Computed values

Compound, Space group, Case, Theory, Remark, Result
ordered GaSe₀.₅S₀.₅, "P-6m2, No. 187", +2% uniaxial strain parallel to [1-100], HSE06@PBE, -, theoretical E_gap 1.61 eV
YNbO₄, "P-4m2, No. 115", under 16 GPa, DFT (PBEsol), doubtful, conduction-band effective mass 0.58 m₀